First-principles data

According to transition-state theory on r²SCAN+rVV10, the reaction [C6H6N]H* + Hf(NMe2)4 → [C6H6N]Hf(NMe2)3* + HNMe2 (Hf(NMe2)4 = tetrakis(dimethylamido)hafnium) at a full inhibitor layer of aniline (bound by aniline → aniline*; 1.8 per nm²) on pristine Pt(111) (10 Pa gas pressure, 1.67 nm² cell) (remark: not checked against measurements; with estimated vibrations) has an Arrhenius parameter E_a for the rate constant from the adsorbed state at 250 °C of 0.68 eV, a log10(A / s⁻¹) for the reaction from the adsorbed state at 250 °C of 13.1, a log10 of the rate constant from the adsorbed state in s⁻¹ at 250 °C of 6.5, a log10(k_rev/s⁻¹) at 250 °C of 3.6, an Arrhenius activation energy for desorption of the gaseous product at 250 °C of 1.06 eV and a log10 of the attempt frequency for desorption of the volatile product in s⁻¹ at 250 °C of 17.5.
At the transition-state theory on r²SCAN+rVV10 level, the reaction RuCp2 → C10H9Ru* + H* (by C-H scission; RuCp2 = bis(cyclopentadienyl)ruthenium) at a full inhibitor layer of 3-hexyne (bound by hexyne → C6H9* + ½ H2; 3.2 per nm²) on pristine Ru(0001) (10 Pa gas pressure, 1.57 nm² cell) (remark: not checked against measurements; a higher saddle may lie on the way; the inhibitors move aside, over an unknown barrier; with estimated vibrations) shows an Arrhenius parameter E_a for the rate constant from the adsorbed state at 250 °C of 2.61 eV, a log10(A / s⁻¹) for the reaction from the adsorbed state at 250 °C of 12.1, a log10 of the rate constant from the adsorbed state in s⁻¹ at 250 °C of -13.1, a log10(k_rev/s⁻¹) at 250 °C of 5.4 and a decadic logarithm of the reaction probability per incident molecule at 250 °C of -23.9.
At the transition-state theory on ωB97M-V//r²SCAN+rVV10 level, the reaction Ru(tmm)(CO)3 → Ru(tmm)(CO)2* + CO (Ru(tmm)(CO)3 = tricarbonyl(trimethylenemethane)ruthenium) on a-Si3N4 with 4.3 NH2/nm² and 4.3 NH/nm² (10 Pa gas pressure, 1.16 nm² cell) (remark: r2SCAN+rVV10 missed its lab check on sticking probabilities; its edge-sharing tetrahedra may be unusually reactive; one patch of a glass that a learned potential made; the slab has a lower form) shows an Arrhenius parameter E_a for the rate constant from the adsorbed state at 250 °C of 1.55 eV, a log10 of the rate constant from the adsorbed state in s⁻¹ at 250 °C of -2.0, a log10(k_rev/s⁻¹) at 250 °C of 2.7 and a decadic logarithm of the reaction probability per incident molecule at 250 °C of -13.2.
According to transition-state theory on r²SCAN+rVV10, the reaction [C2H3O2]* + MoCl5 → Cl* + [C2H3O2]MoCl4 at a full inhibitor layer of acetic acid (bound by AcOH + OH* → C2H3O2* + H2O; 3.4 per nm²) on a-SiO2 with a surface OH coverage of 4.1 per nm² (10 Pa gas pressure, 1.45 nm² cell) (remark: not checked against measurements; from a constrained structure, not a true saddle; one patch of a glass that a learned potential made; the slab has a lower form; with estimated vibrations) has an Arrhenius parameter E_a for the rate constant from the adsorbed state at 400 °C of 1.83 eV, a log10(A / s⁻¹) for the reaction from the adsorbed state at 400 °C of 13.2, a log10 of the rate constant from the adsorbed state in s⁻¹ at 400 °C of -0.5, a log10(k_rev/s⁻¹) at 400 °C of 1.4 and a decadic logarithm of the reaction probability per incident molecule at 400 °C of -9.7.
According to transition-state theory on rev-vdW-DF2//r²SCAN+rVV10, the reaction Si-H* + TiI4 → Si-I* + TiHI3 on Si(100)-(2×1), with one H on each dimer atom (1.18 nm² cell, gas at 10 Pa) (remark: this method missed its lab check on sticking probabilities) has an Arrhenius parameter E_a for the rate constant from the adsorbed state at 250 °C of 0.99 eV, a log10 of the rate constant from the adsorbed state in s⁻¹ at 250 °C of 2.6, a log10(k_rev/s⁻¹) at 250 °C of 9.2 and a decadic logarithm of the reaction probability per incident molecule at 250 °C of -11.3.
According to transition-state theory on r²SCAN+rVV10, the reaction pyridine → C5H4N* + H* (by C-H scission) on bare TiSi2(001) in the C54 phase (10 Pa gas pressure, 1.57 nm² cell) (remark: this method missed its lab check on sticking probabilities; other bonds change too; the slab has a lower form) has an Arrhenius parameter E_a for the rate constant from the adsorbed state at 250 °C of 0.45 eV, a log10(A / s⁻¹) for the reaction from the adsorbed state at 250 °C of 13.3, a log10 of the rate constant from the adsorbed state in s⁻¹ at 250 °C of 8.9, a log10(k_rev/s⁻¹) at 250 °C of 7.4 and a decadic logarithm of the reaction probability per incident molecule at 250 °C of 0.0.
According to transition-state theory on optB88-vdW//r²SCAN+rVV10, the reaction MoCl5 → MoCl4* + Cl* at a full inhibitor layer of diethyl sulfide (bound by Et2S → C2H5S* + C2H5*; 2.6 per nm²), less one molecule per cell, on pristine Mo(110) (10 Pa gas pressure, 1.54 nm² cell) (remark: not checked against measurements; an unconfirmed saddle; the inhibitors move aside, over an unknown barrier; the reference layer relaxed to a lower form; with estimated vibrations) has an Arrhenius parameter E_a for the rate constant from the adsorbed state at 400 °C of 0.41 eV, a log10 of the rate constant from the adsorbed state in s⁻¹ at 400 °C of 10.1 and a base-10 logarithm of the per-site forward rate in s⁻¹ at 400 °C, assuming no reverse reaction of 4.1.
According to transition-state theory on HSE06-D3(BJ)//r²SCAN+rVV10, the reaction [C4H9O3P]H* + Hf(NEtMe)4 → [C4H9O3P]Hf(NEtMe)3* + HNEtMe (Hf(NEtMe)4 = tetrakis(ethylmethylamido)hafnium) at a full inhibitor layer of butylphosphonic acid (bound by BuPO3H2 + OH* → PC4H10O3* + H2O; 3.3 per nm²), less one molecule per cell, on a-HfO2 with a surface OH coverage of 6.7 per nm² (10 Pa gas pressure, 1.19 nm² cell) (remark: not checked against measurements; an unconfirmed saddle; one patch of a glass that a learned potential made; with estimated vibrations) has an Arrhenius parameter E_a for the rate constant from the adsorbed state at 250 °C of 0.75 eV, a log10 of the rate constant from the adsorbed state in s⁻¹ at 250 °C of 3.9 and a decadic logarithm of the reaction probability per incident molecule at 250 °C of -2.9.
At the transition-state theory on r²SCAN+rVV10 level, the reaction Hf(OtBu)4 → Hf(OtBu)3* + OtBu* (Hf(OtBu)4 = tetrakis(tert-butoxo)hafnium) at a full inhibitor layer of butanethiol (bound by BuSH → C4H9S* + ½ H2; 6.1 per nm²) on pristine Cu(111) (10 Pa gas pressure, 1.48 nm² cell) (remark: not checked against measurements; a higher saddle may lie on the way; a surface atom is drawn up, over an unknown barrier; an inhibitor lifts off the surface, over an unknown barrier; an unconfirmed saddle; includes a rearrangement of the surface; the inhibitors move aside, over an unknown barrier; with estimated vibrations) shows an Arrhenius parameter E_a for the rate constant from the adsorbed state at 250 °C of 2.97 eV, a log10(A / s⁻¹) for the reaction from the adsorbed state at 250 °C of 12.7, a log10 of the rate constant from the adsorbed state in s⁻¹ at 250 °C of -15.9 and a base-10 logarithm of the per-site forward rate in s⁻¹ at 250 °C, assuming no reverse reaction of -28.4.
At the transition-state theory on HSE06-D3(BJ)//r²SCAN+rVV10 level, the reaction Mo(CO)6 → Mo(CO)5* + CO on a-WO3 surface (4.1 OH nm⁻²) representing the native oxide of tungsten (10 Pa gas pressure, 1.46 nm² cell) (remark: r2SCAN+rVV10 missed its lab check on sticking probabilities; an approximate top, which may be no true saddle; one patch of a glass that a learned potential made) shows an Arrhenius parameter E_a for the rate constant from the adsorbed state at 250 °C of 1.45 eV, a log10 of the rate constant from the adsorbed state in s⁻¹ at 250 °C of -0.8, a log10(k_rev/s⁻¹) at 250 °C of 8.4 and a decadic logarithm of the reaction probability per incident molecule at 250 °C of -11.0.
At the transition-state theory on ωB97M-V//r²SCAN+rVV10 level, the reaction OH* + aniline → NHPh* + H2O on GaN(0001), with OH on three in four of the top Ga atoms and H2O on the rest (1.05 nm² cell, gas at 10 Pa) (remark: r2SCAN+rVV10 missed its lab check on sticking probabilities; other bonds change too; the polar slab has an unscreened field; the slab has a lower form) shows an Arrhenius parameter E_a for the rate constant from the adsorbed state at 250 °C of 1.16 eV, a log10 of the rate constant from the adsorbed state in s⁻¹ at 250 °C of -1.2, a log10(k_rev/s⁻¹) at 250 °C of 5.0 and a decadic logarithm of the reaction probability per incident molecule at 250 °C of -12.7.
At the transition-state theory on rev-vdW-DF2//r²SCAN+rVV10 level, the reaction WF5* + H2 → WHF4* + HF on amorphous Al2O3 with 7.2 OH/nm², functionalized by O-H* + WF6 → O-WF5* + HF (10 Pa gas pressure, 1.11 nm² cell) (remark: not checked against measurements; one patch of a glass that a learned potential made; the precursor's own reaction is doubtful; the slab has a lower form) shows an Arrhenius parameter E_a for the rate constant from the adsorbed state at 250 °C of 1.69 eV, a log10 of the rate constant from the adsorbed state in s⁻¹ at 250 °C of -5.3, a log10(k_rev/s⁻¹) at 250 °C of 5.6, an Arrhenius activation energy for desorption of the gaseous product at 250 °C of 0.74 eV, a base-10 logarithm of the product desorption rate constant in s⁻¹ at 250 °C of 8.7 and a decadic logarithm of the reaction probability per incident molecule at 250 °C of -18.9.
At the transition-state theory on r²SCAN+rVV10 level, the reaction MoCl5 → MoCl4* + Cl* at a full inhibitor layer of trimethoxy(phenyl)silane (bound by SiPh(OMe)3 → SiC8H11O2* + CH3O*; 1.1 per nm²), less one molecule per cell, on clean TiN(100) (10 Pa gas pressure, 1.78 nm² cell) (remark: not checked against measurements; with estimated vibrations) shows an Arrhenius parameter E_a for the rate constant from the adsorbed state at 400 °C of 0.92 eV, a log10(A / s⁻¹) for the reaction from the adsorbed state at 400 °C of 13.2, a log10 of the rate constant from the adsorbed state in s⁻¹ at 400 °C of 6.3, a log10(k_rev/s⁻¹) at 400 °C of 5.2 and a base-10 logarithm of the per-site forward rate in s⁻¹ at 400 °C, assuming no reverse reaction of 4.1.
According to transition-state theory on r²SCAN+rVV10, the reaction Hf(NMe2)4 → C8H23HfN4* + H* (by C-H scission; Hf(NMe2)4 = tetrakis(dimethylamido)hafnium) at a full inhibitor layer of trimethylamine (bound by NMe3 → C3H8N* + ½ H2; 3.4 per nm²), less one molecule per cell, on bare W(110) (1.48 nm² cell, gas at 10 Pa) (remark: not checked against measurements; with estimated vibrations) has an Arrhenius parameter E_a for the rate constant from the adsorbed state at 250 °C of 0.66 eV, a log10(A / s⁻¹) for the reaction from the adsorbed state at 250 °C of 8.5, a log10 of the rate constant from the adsorbed state in s⁻¹ at 250 °C of 2.2, a log10(k_rev/s⁻¹) at 250 °C of -1.3 and a decadic logarithm of the reaction probability per incident molecule at 250 °C of -9.4.
According to transition-state theory on rev-vdW-DF2//r²SCAN+rVV10, the reaction Ru(EtCp)2 → C14H17Ru* + H* (by C-H scission, and then H2O leaves to the gas, taking the surface's OH with it; Ru(EtCp)2 = bis(ethylcyclopentadienyl)ruthenium) on wurtzite CoO(0001) with 5.7 bridging OH per nm² (a model of native cobalt oxide) (10 Pa gas pressure, 1.40 nm² cell) (remark: this method missed its lab check on sticking probabilities; an approximate top, which may be no true saddle; other bonds change too; this method nearly closes the oxide's gap) has an Arrhenius parameter E_a for the rate constant from the adsorbed state at 250 °C of 0.67 eV, a log10 of the rate constant from the adsorbed state in s⁻¹ at 250 °C of 6.4, a log10(k_rev/s⁻¹) at 250 °C of 8.2 and a decadic logarithm of the reaction probability per incident molecule at 250 °C of -5.1.
At the transition-state theory on HSE06-D3(BJ)//r²SCAN+rVV10 level, the reaction O-H* + Ti(NMe2)4 → O-Ti(NMe2)3* + HNMe2 (Ti(NMe2)4 = tetrakis(dimethylamido)titanium) at a full inhibitor layer of aniline (bound by aniline + OH* → C6H6N* + H2O; 2.7 per nm²), less one molecule per cell, on a-TiO2 with a surface OH coverage of 4.1 per nm² (10 Pa gas pressure, 1.46 nm² cell) (remark: not checked against measurements; one patch of a glass that a learned potential made; with estimated vibrations) shows an Arrhenius parameter E_a for the rate constant from the adsorbed state at 250 °C of 0.72 eV, a log10 of the rate constant from the adsorbed state in s⁻¹ at 250 °C of 6.1, a log10(k_rev/s⁻¹) at 250 °C of -1.3 and a decadic logarithm of the reaction probability per incident molecule at 250 °C of -0.7.